Calculated properties

Crystal, Space group, experiment, Method, Formation energy [eV/atom]
Ca2PdPt2, C2/c, -, DFT (r2SCAN), -0.87
Li2CrTc3O8, R3m, -, r²SCAN+U, -1.99
Y3AuZn8, R3m, -, DFT (r2SCAN), -0.37
FeNi12Pt3, P4/mmm, -, DFT (r2SCAN), -0.09
SrMg11Ag, C2/m, -, DFT (r2SCAN), -0.07
AgCuPd2F8, P-1, -, DFT (r2SCAN), -1.46
K3Ca2NpSe6, C2/m, -, r²SCAN+rVV10, -1.76
Nb6BiSb, Pm-3, -, DFT (r2SCAN), -0.20
BaAg3F12, R-3c, -, DFT (r2SCAN), -1.66
ZrPt4Al3, R-3m, -, DFT (r2SCAN), -1.09
La8Au2Al, Imm2, -, DFT (r2SCAN), -0.39
scheelite-type thorium germanate, -, -, DFT (r2SCAN), -3.01
CoRhIr2, C2/m, -, DFT (r2SCAN), 0.00
Y3InN, P63/mmc, -, DFT (r2SCAN), -1.10
Li3SrOsN3, R-3, -, DFT (r2SCAN), -0.55
NbF5, Pnma, NbF5 (C2/m): formation enthalpy = -1813.8 kJ/mol (298 K), r²SCAN+rVV10, -3.33
La4CBiTe, Cmcm, -, r²SCAN+rVV10, -0.92
BaCaZn2In2, P-3m1, -, DFT (r2SCAN), -0.47
AuRuTe4, P2/m, -, r²SCAN+rVV10, -0.17
ZrPdPt2, P4/mmm, -, DFT (r2SCAN), -1.03
ordered Mg0.5Zn0.5Ag3, P-6m2, -, DFT (r2SCAN), -0.06
NiCuP, F-43m, -, DFT (r2SCAN), -0.28
Rb2PtH2, R-3m, -, r²SCAN+rVV10, -0.33
Hf4CoGa3, Pmm2, -, DFT (r2SCAN), -0.49